Computed values

crystal, space group, system, functional, remark, result
tetragonal La-Fe-Sn compound La₃FeSn, "P4mm, #99", -, r²SCAN, -, D(E) averaged from about 0.2 eV below to about 0.2 eV above EF 0.456 states/eV per atom
AlB2-type ZrB2, P6/mmm, "-3% uniaxial strain along [1-100], other dimensions held", PET-OMat-S (machine-learned potential), -, strain energy Es 16.76 meV atom⁻¹; stress along the uniaxial loading direction (positive for tension) -17.89 GPa
orthorhombic CS₂, "Cmce, #64", at 0.5 GPa, r2SCAN+D3(BJ), -, volume per atom 24.2 Å³/atom
tetragonal strontium palladium tin phosphide (SrPd₂SnP), "I4mm, #107", +2.4% biaxial strain in the (001) plane, MS2, -, D(E) averaged from about 0.2 eV below to about 0.2 eV above EF 0.405 states/eV per atom
CoPd2, I4/mmm, -, PBEsol, -, magnetic moment per atom 0.88 Bohr magnetons per atom
monoclinic Ge₂H₁₂B₂N₂, "P2₁/c, #14", -, r2SCAN+rVV10, -, calculated lowest direct bandgap 4.325 eV
Ti3TaCo4Ge4, Pmm2, -, HISS, -, calculated bandgap 0.00 eV
monoclinic W-Co compound WCo₂, "C2/m, #12", -, PET-OMat-S (machine-learned potential), -, isotropic shear modulus μ (Hill approximation) 110.9 GPa; E_Hill 290.8 GPa; Poisson's ratio (Hill) 0.311; polycrystalline longitudinal sound velocity 5.435 km/s; polycrystalline transverse sound velocity 2.847 km/s; elastic Debye temperature θD 411.8 K
orthorhombic chromium manganese arsenide (CrMnAs₂), "Pmn2₁, #31", "+1% biaxial strain in the (100) plane, other dimensions held", HSEsol, doubtful: it relaxed to a cell whose proportions differ from the given one's by over 8%, magnetic moment per atom 1.75 Bohr magnetons per atom
trigonal titanium cobalt iridium silicide (TiCo₂IrSi₅), "P3m1, #156", -0.5% biaxial strain in the (0001) plane, rSCAN, -, D(E) averaged from about 0.2 eV below to about 0.2 eV above EF 0.496 states/eV per atom
rhombohedral cadmium mercury zinc telluride (CdHg₃Zn₃Te₇), "R3m, #160", +1.2% biaxial strain in the (0001) plane, SG4, -, calculated bandgap 0.00 eV
trigonal Ti₂ZrSe₅Te, "P3m1, #156", -1.5% biaxial strain in the (0001) plane, optPBE-vdW, -, D(E) averaged from about 0.2 eV below to about 0.2 eV above EF 0.305 states/eV per atom; strain energy Es 4.014 meV atom⁻¹; half-trace of the in-plane stress tensor (compression negative) -1.634 GPa